{"formula": "silver tetraiodozincate", "sg": "Pmn21", "case": "Bi at the Zn position, site fraction 1/4", "xc": "r2SCAN", "energy of substitution [eV]": 1.92}